Simulation summary

RbKGeF6(11-20) slab [P3m1], t_film = 8.8 Å | PBE | mean distance to the nearest neighbour 2.035 Å | distance between the film's outermost nuclei 8.420 Å | shortest distance between two atoms 1.787 Å
alpha-quartz silicon(IV) oxide(0001) slab, t_film = 5.5 Å | PBEsol | surface energy 2.39 J/m2; vs experiment: SiO2 (quartz, P3121): mean surface energy = 0.78 J/m² (powder)
WSSe [P3m1], As substituting for S (site 1 of 4), 1 in 16 | PBE+D3(BJ) | substitution energy 1.96 eV
SnGeSi(100) slab [C2/m], 6.2-Å-thick slab passivated with hydrogen | PBE | ionization energy 4.67 eV
4Ha-niobium(IV) selenide, 2D form, 4 layers thick | rev-vdW-DF2 | density of states within about 0.2 eV of the Fermi level 0.924 states/eV per atom
WMoS2Se2 [Pm], neutral Mo_W defect (next to 4 S and 2 Se), supercell size: 24 atoms, reference: pure elements | PBE (remark: doubtful: it includes the strain energy of another functional's geometry) | defect formation energy -0.28 eV
Hf2ZrS3Se3 [Cm] | LDA (remark: doubtful: it includes the strain energy of another functional's geometry) | energy of formation -1.51 eV/atom
HfTiCl8 [P2], V substituting for Ti, 1 in 4 | HSE06+D3(BJ)-ATM | calculated gap between filled and empty levels 2.538 eV | net spin moment of the cell 1 μB | largest spin moment on one atom 0.921 μB